At the DFT-HSE06 level, Hf3MoCo2Ge3 (Amm2, no. 38) shows a lowest zone-centre optic mode frequency (negative when imaginary) of 78.78 cm⁻¹. According to PET-MAD-S 1.6 (machine-learned potential), AuCu5Sn6 (C2/m) has a lowest zone-centre optic mode frequency (negative when imaginary) of 38.45 cm⁻¹. At the DFT (LDA) level, Sc2SbS (R-3m, no. 166) shows a lowest zone-centre optic mode frequency (negative when imaginary) of 171.8 cm⁻¹. According to MACE-MPA-0 (machine-learned potential), Y3Ni (Cmcm) has a lowest zone-centre optic mode frequency (negative when imaginary) of 25.18 cm⁻¹. At the PET-OMat-S (machine-learned potential) level, Co2AgGe4 (R-3m, no. 166) shows a lowest zone-centre optic mode frequency (negative when imaginary) of 64.01 cm⁻¹. At the SevenNet-l3i5+D3(BJ) (machine-learned potential) level, NaHSe (P4/nmm, no. 129) shows a lowest zone-centre optic mode frequency (negative when imaginary) of -120.0 cm⁻¹. At the PET-OMat-S+D3(BJ) (machine-learned potential) level, K2SiBr6 (I4/m, no. 87) shows a lowest zone-centre optic mode frequency (negative when imaginary) of 23.98 cm⁻¹. According to DFT-PBEsol, HfFe2 (Fd-3m, no. 227) has a lowest zone-centre optic mode frequency (negative when imaginary) of 147.9 cm⁻¹.